Computed values

Crystal & Space group & Case & Functional & Remark & Result \\
\hline
ScAlN$_2$ & P4mm & Ca$_{\mathrm{Sc}}$ (site 1 of 3), substitution level 1/12 & r2SCAN+D3(BJ)-ATM & - & energy of substitution 4.60 eV \\
Pb$_3$Sn$_3$Te$_2$Se$_4$ & Cm & - & MACE-MPA-0 (machine-learned potential) & - & V/N 31.1 Å3/atom \\
Ti$_6$Ga$_2$Se & Fm-3m & - & MACE-MPA-0+D3(BJ) (machine-learned potential) & - & V/N 17.2 Å3/atom \\
Ge$_2$Si$_{13}$As & P1 & pair in the far arrangement & DFT-r2SCAN & doubtful & E(pair) − E(isolated defects) 0.003 eV \\
NaSnF$_2$Br (001) & P2$_1$/m & 7.7 Å thick film & DFT-PBEsol & - & conduction band minimum below the vacuum level 2.22 eV \\
HfTa$_2$Nb$_3$N$_6$ & P-6m2 & S$_{\mathrm{N}}$ (next to 6 Nb), substitution level 1/24 & BEEF-vdW & doubtful: it includes the strain energy of another functional's geometry & energy of substitution 2.88 eV \\
W$_2$Fe$_3$P (10-10) & P6$_3$/mmc & 4.1 Å thick film & DFT-PBEsol & - & net magnetization 0.72 μB per atom \\
CrMo2CN2 & P-6m2 & (11-20) surface, 4.2 Å film & DFT-r2SCAN & - & workfunction 4.16 eV \\
Hf2Ti2N3 & C2/m & (001) surface, 5.1 Å film & optB88-vdW & doubtful: it includes the strain energy of another functional's geometry & surface energy σ 2.40 J/m^2 \\
TiTa$_2$NiSi$_4$ & Pmm2 & - & DFT-HSE06 & - & near-Fermi-level density of states (DOS, window half-width ≈ 0.4 eV) 0.449 states/eV per atom \\
B2 iron monosilicide (110) & - & 13.5 Å thick film & WC & - & near-Fermi-level density of states (DOS, window half-width ≈ 0.2 eV) 0.370 states/eV per atom \\
CsGeBiBr$_6$ (11-20) & P312 & 10.9 Å thick film & DFT-HSE06 & - & theoretical VBM–CBM gap 3.54 eV \\